Simulation summary

At the HSE06 level, HfRuGa5 (space group P4/mmm) shows a lowest optical phonon at the zone centre (negative if imaginary) of 91.75 cm⁻¹.
According to MACE-MPA-0 (machine-learned potential), rhombohedral BeZn₄S₃Se₂ (space group R3m) has a lowest optical phonon at the zone centre (negative if imaginary) of 43.05 cm⁻¹.
According to PBEsol, Na2PbSnCl6 (space group R3) (-2% uniaxial strain along [0001]) has a lowest optical phonon at the zone centre (negative if imaginary) of 53.31 cm⁻¹, a mean electronic relative permittivity of 3.775, a long-wavelength refractive index (mean over directions) of 1.943 and a birefringence (extraordinary less ordinary index) of -0.014.
According to PET-OMat-S (machine-learned potential), WC-type niobium nitride has a lowest optical phonon at the zone centre (negative if imaginary) of 519.2 cm⁻¹.
At the optB88-vdW level, rhombohedral La₂AsBi (space group R3̄m) shows a lowest optical phonon at the zone centre (negative if imaginary) of 90.83 cm⁻¹.
At the PET-OMAD-S (machine-learned potential) level, Mo2ZnC (space group P-6m2) shows a lowest optical phonon at the zone centre (negative if imaginary) of 112.4 cm⁻¹.
At the GAM level, rhombohedral Ga₃AlAs₂Sb₂ (space group R3m) (uniaxially strained by -1% along [11̄00]) shows a lowest optical phonon at the zone centre (negative if imaginary) of 42.92 cm⁻¹.
At the PET-OMat-S (machine-learned potential) level, tetragonal NbRu₂Pt (space group P4/mmm) (+3.38% [100]/[001] shear strain) shows a lowest optical phonon at the zone centre (negative if imaginary) of 112.4 cm⁻¹.